{"compound": "FeNiB2", "space_group": "No. 11", "system": "(010) face, 9.0 Å film", "method": "DFT-PBEsol", "remark": "doubtful", "mean nearest-neighbour (NN) spacing [Å]": 1.920, "film thickness measured between the outermost atomic centers [Å]": 7.450, "shortest interatomic distance [Å]": 1.757}
{"compound": "Sr2PdO3", "space_group": "Immm", "system": "(001) surface, 12.7 Å film", "method": "DFT-r2SCAN", "mean nearest-neighbour (NN) spacing [Å]": 2.188, "film thickness measured between the outermost atomic centers [Å]": 10.51, "shortest interatomic distance [Å]": 2.003}
{"compound": "ScNbP2Br2", "space_group": "No. 6", "system": "sheet, 2 layers", "method": "PBE+D3(BJ)", "mean nearest-neighbour (NN) spacing [Å]": 2.510, "thickness d from the bottommost to the topmost atom [Å]": 8.953, "average interlayer distance d [Å]": 5.833}
{"compound": "SnGeBi4Te8", "space_group": "P-1", "system": "sheet, 2 layers", "method": "rVV10", "mean nearest-neighbour (NN) spacing [Å]": 3.101, "thickness d from the bottommost to the topmost atom [Å]": 25.40, "average interlayer distance d [Å]": 14.08}
{"compound": "Ca2PI", "space_group": "No. 166", "system": "(11-20) face, 12.9 Å film", "method": "DFT-r2SCAN", "mean nearest-neighbour (NN) spacing [Å]": 2.909, "film thickness measured between the outermost atomic centers [Å]": 10.84, "shortest interatomic distance [Å]": 2.722}
{"compound": "TiSb2", "space_group": "I4/mcm", "system": "(101) surface, 4.3 Å film", "method": "DFT-PBEsol", "mean nearest-neighbour (NN) spacing [Å]": 2.770, "film thickness measured between the outermost atomic centers [Å]": 3.369, "shortest interatomic distance [Å]": 2.760}
{"compound": "LiMoC2", "space_group": "No. 166", "system": "(11-20) face, 7.7 Å film", "method": "DFT-r2SCAN", "mean nearest-neighbour (NN) spacing [Å]": 1.943, "film thickness measured between the outermost atomic centers [Å]": 6.776, "shortest interatomic distance [Å]": 1.307}
{"compound": "ferroelectric LiNbO3", "space_group": "R3c", "system": "(11-20) surface, 5.2 Å film", "method": "DFT-PBE", "mean nearest-neighbour (NN) spacing [Å]": 1.859, "film thickness measured between the outermost atomic centers [Å]": 4.870, "shortest interatomic distance [Å]": 1.791}
{"compound": "LiCuBr2", "space_group": "No. 31", "system": "(100) face, 6.0 Å film", "method": "DFT-PBEsol", "mean nearest-neighbour (NN) spacing [Å]": 2.403, "film thickness measured between the outermost atomic centers [Å]": 4.517, "shortest interatomic distance [Å]": 2.343}
{"compound": "rosiaite (PbSb2O6)", "method": "DFT-PBE", "mean nearest-neighbour (NN) spacing [Å]": 2.089, "length of lattice vector a [Å]": 5.382, "c-axis lattice parameter [Å]": 5.471, "Sb–neighbour distance averaged over the 6 closest atoms [Å]": 2.025, "observed": "a = 5.3, c = 5.37 Å (PbSb2O6 type)"}
{"compound": "AlN", "space_group": "F-43m", "system": "(110) surface, 6.2 Å film", "method": "DFT-r2SCAN", "mean nearest-neighbour (NN) spacing [Å]": 1.817, "film thickness measured between the outermost atomic centers [Å]": 4.594, "shortest interatomic distance [Å]": 1.780}
{"compound": "IrO2", "system": "(100) film, about 11 Å thick, with S for the outermost O", "method": "DFT-PBEsol", "mean nearest-neighbour (NN) spacing [Å]": 1.993, "thickness d from the bottommost to the topmost atom [Å]": 11.83, "d_NN between a substituted site and the rest of the film [Å]": 2.168}
{"compound": "TiO", "space_group": "No. 187", "system": "(11-20) face, 7.0 Å film", "method": "DFT-PBEsol", "mean nearest-neighbour (NN) spacing [Å]": 2.057, "film thickness measured between the outermost atomic centers [Å]": 5.376, "shortest interatomic distance [Å]": 1.982}
{"compound": "In6P3Sb2As", "space_group": "Cm", "system": "(010) surface, 13.0 Å film", "method": "DFT-PBEsol", "mean nearest-neighbour (NN) spacing [Å]": 2.590, "film thickness measured between the outermost atomic centers [Å]": 11.93, "shortest interatomic distance [Å]": 2.517}
{"compound": "In2Ga2PAs3", "space_group": "No. 160", "system": "(11-20) face, 6.1 Å film", "method": "DFT (LDA)", "mean nearest-neighbour (NN) spacing [Å]": 2.442, "film thickness measured between the outermost atomic centers [Å]": 4.784, "shortest interatomic distance [Å]": 2.332}
{"compound": "CaCu2Si2", "space_group": "No. 139", "system": "(100) face, 6.1 Å film", "method": "DFT-PBE", "mean nearest-neighbour (NN) spacing [Å]": 2.489, "film thickness measured between the outermost atomic centers [Å]": 4.415, "shortest interatomic distance [Å]": 2.341}